Calculated properties

## La/Ga co-doped Hf0.5Zr0.5O2 (6.25/6.25 cat.%, antipolar o-phase, Pbca) with 3.12% of its O sites vacant for charge balance, stress-free, one quasi-random Hf14Zr14La2Ga2O62 cell
HSE06 on r2SCAN+rVV10 geometries results
remark: not checked against measurements
energy relative to the polar Pca21 phase: -1.0 meV per formula unit

## Gd/Si co-doped ZrO2 (12.5/6.25 cat.%, antipolar o-phase, Pbca) with 3.12% of its O sites vacant for charge balance, stress-free, one quasi-random Zr26Gd4Si2O62 cell
DFT-PBEsol results
remark: not checked against measurements; the polar phase is strongly distorted
energy relative to the polar Pca21 phase: 2.0 meV per formula unit

## monoclinic (P21/c) ZrO2 with Sn on 6.25% of the cation sites, stress-free, one quasi-random Zr30Sn2O64 cell
HSE06 on r2SCAN+rVV10 geometries results
remark: not checked against measurements
energy relative to the polar Pca21 phase: -57.7 meV per formula unit

## Sr-doped monoclinic ZrO2 (P21/c) with Sr on 6.25% of cation sites and charge-compensating vacancies on 3.12% of O sites, stress-free, one quasi-random Zr30Sr2O62 cell
r2SCAN+rVV10 results
remark: not checked against measurements
energy relative to the polar Pca21 phase: 1.6 meV per formula unit

## antipolar Pbca-ZrO2 with 6.25% of the host cations replaced by neodymium and 1.56% of the oxygen sites left vacant to compensate, stress-free, one quasi-random Zr30Nd2O63 cell
DFT-PBEsol results
remark: not checked against measurements
energy relative to the polar Pca21 phase: -5.1 meV per formula unit

## monoclinic (P21/c) ZrO2 with Sn on 3.12% of the cation sites and uncompensated vacancies on 1.56% of the O sites, stress-free, one quasi-random Zr31SnO63 cell
DFT-r2SCAN results
remark: not checked against measurements
energy relative to the polar Pca21 phase: -36.7 meV per formula unit

## co-substituted antipolar Pbca-ZrO2 with Ta at a cation fraction of 12.5% and N at an anion fraction of 6.25%, stress-free, one quasi-random Zr28Ta4O60N4 cell
DFT-PBEsol results
remark: not checked against measurements
energy relative to the polar Pca21 phase: -5.9 meV per formula unit

## Gd/Ge co-doped Hf0.5Zr0.5O2 (12.5/6.25 cat.%, antipolar o-phase, Pbca) with 3.12% of its O sites vacant for charge balance, stress-free, one quasi-random Hf13Zr13Gd4Ge2O62 cell
HSE06 on r2SCAN+rVV10 geometries results
remark: not checked against measurements
energy relative to the polar Pca21 phase: 13.6 meV per formula unit

## co-substituted orthorhombic HfO2 (space group Pbcn, No. 60) with 3.12% La occupancy of the cation sites and 1.56% F occupancy of the anion sites, stress-free, one quasi-random Hf31LaO63F cell
DFT (LDA) results
remark: not checked against measurements
energy relative to the polar Pca21 phase: 117.0 meV per formula unit

## antipolar orthorhombic (Pbca) Hf0.5Zr0.5O2 with Al on 18.8% of the cation sites and compensating vacancies on 4.69% of the O sites, stress-free, one quasi-random Hf13Zr13Al6O61 cell
DFT (LDA) results
remark: not checked against measurements
energy relative to the polar Pca21 phase: -7.5 meV per formula unit

## Gd-doped monoclinic HfO2 (P21/c) with Gd on 6.25% of cation sites and charge-compensating vacancies on 1.56% of O sites, stress-free, one quasi-random Hf30Gd2O63 cell
DFT-r2SCAN results
remark: not checked against measurements
energy relative to the polar Pca21 phase: -48.5 meV per formula unit

## beryllium-doped tetragonal ZrO2 (space group P42/nmc) with Be on 9.38% of its cation sites and compensating vacancies on 4.69% of its O sites, stress-free, one quasi-random Zr29Be3O61 cell
r2SCAN+rVV10 results
remark: this method missed its lab check; a more distorted form of the stress-free polar phase is lower; the tetragonal cell is distorted, and is tetragonal only on average
energy relative to the polar Pca21 phase: -109.8 meV per formula unit

## t-phase ZrO2 (space group P42/nmc) with 3.12 cation% In and 3.12 cation% Nb, stress-free, one quasi-random Zr30InNbO64 cell
DFT-PBEsol results
remark: the same calculation in r2SCAN+rVV10 missed its lab check
energy relative to the polar Pca21 phase: 25.6 meV per formula unit

## cobalt-doped tetragonal Hf0.5Zr0.5O2 (space group P42/nmc) with Co on 9.38% of its cation sites and compensating vacancies on 4.69% of its O sites, stress-free, one quasi-random Zr15Hf14Co3O61 cell
DFT-PBEsol results
remark: the same calculation in r2SCAN+rVV10 missed its lab check
energy relative to the polar Pca21 phase: -27.8 meV per formula unit

## t-phase ZrO2 (space group P42/nmc) with 6.25 cation% Lu and 6.25 cation% Nb, stress-free, one quasi-random Zr28Lu2Nb2O64 cell
DFT (LDA) results
remark: the same calculation in r2SCAN+rVV10 missed its lab check
energy relative to the polar Pca21 phase: 5.1 meV per formula unit

## Si-doped monoclinic HfO2 (P21/c) with 3.12% of cation sites substituted, stress-free, one quasi-random Hf31SiO64 cell
r2SCAN+rVV10 results
remark: not checked against measurements
energy relative to the polar Pca21 phase: -42.3 meV per formula unit

## La/Gd co-doped HfO2 (6.25/6.25 cat.%, antipolar o-phase, Pbca) with 3.12% of its O sites vacant for charge balance, stress-free, one quasi-random Hf28La2Gd2O62 cell
DFT-r2SCAN results
remark: not checked against measurements
energy relative to the polar Pca21 phase: -3.8 meV per formula unit

## t-HfO2 (space group P42/nmc) with 12.5% W on the cation sublattice and 6.25% compensating cation vacancies per cation site, stress-free, one quasi-random Hf26W4O64 cell
HSE06 on r2SCAN+rVV10 geometries results
remark: the same calculation in r2SCAN+rVV10 missed its lab check; the tetragonal cell is distorted, and is tetragonal only on average
energy relative to the polar Pca21 phase: 13.3 meV per formula unit

## antipolar orthorhombic (Pbca) HfO2 with Y on 6.25% of the cation sites and F on 3.12% of the anion sites, stress-free, one quasi-random Hf30Y2O62F2 cell
DFT-r2SCAN results
remark: not checked against measurements
energy relative to the polar Pca21 phase: -13.1 meV per formula unit

## ZrO2 + 6.25 at.% Gd + 6.25 at.% Nb (cation basis), orthorhombic Pbca, antipolar, stress-free, one quasi-random Zr28Gd2Nb2O64 cell
DFT-r2SCAN results
remark: not checked against measurements
energy relative to the polar Pca21 phase: -8.6 meV per formula unit

## tetragonal (P42/nmc) Hf0.5Zr0.5O2 with Ge on 3.12% of the cation sites, stress-free, one quasi-random Zr16Hf15GeO64 cell
HSE06 on r2SCAN+rVV10 geometries results
remark: the same calculation in r2SCAN+rVV10 missed its lab check
energy relative to the polar Pca21 phase: 22.5 meV per formula unit

## non-polar orthorhombic (Pbcn) Hf0.5Zr0.5O2 with Sn on 6.25% of the cation sites and uncompensated vacancies on 1.56% of the O sites, stress-free, one quasi-random Hf15Zr15Sn2O63 cell
HSE06 on r2SCAN+rVV10 geometries results
remark: not checked against measurements
energy relative to the polar Pca21 phase: 12.0 meV per formula unit

## tetragonal (P42/nmc) Hf0.5Zr0.5O2 with Gd on 6.25% of the cation sites, Ge on 3.12% of the cation sites and compensating vacancies on 1.56% of the O sites, stress-free, one quasi-random Zr15Hf14Gd2GeO63 cell
DFT (LDA) results
remark: the same calculation in r2SCAN+rVV10 missed its lab check
energy relative to the polar Pca21 phase: -25.9 meV per formula unit

## tetragonal Hf0.5Zr0.5O2 (P42/nmc) whose cation sites are 6.25% Ga and 6.25% Sc and whose O sites are 3.12% vacant for charge compensation, stress-free, one quasi-random Hf14Zr14Ga2Sc2O62 cell
DFT-PBEsol results
remark: the same calculation in r2SCAN+rVV10 missed its lab check; a more distorted form of the stress-free polar phase is lower
energy relative to the polar Pca21 phase: -21.0 meV per formula unit